DFT results

When the reaction SiH2Cl2 → SiH2Cl* + Cl* (dissociative adsorption) on pristine Re(0001) surface (lateral cell area of 1.05 nm²) is calculated with r2SCAN+rVV10, the transition-state Bader charge of the reacting Re atom is 0.21 e, the transition-state Bader charge of the reacting Si atom is 1.70 e and the transition-state Bader charge of the reacting Cl atom is -0.59 e.